DFT results

Within r²SCAN, an O atom (bonded to 2 In, 1 Ga and 1 Zn; 3.80 Å from the defect) at interstitial H (charge +1; as a hydroxyl; nearest metals Zn at 2.5 Å, In at 2.6 Å, Ga at 2.6 Å, Zn at 2.6 Å and Zn at 2.8 Å) in low-density amorphous InGaZnO<sub>4</sub> (4.75 g/cm³) (remark: such values missed their lab check; a learned potential made the glass; includes a lasting rearrangement of the glass) is found to have an oxygen-17 quadrupolar coupling C_Q of 1.38 MHz and an electric-field-gradient (EFG) asymmetry η of 0.56.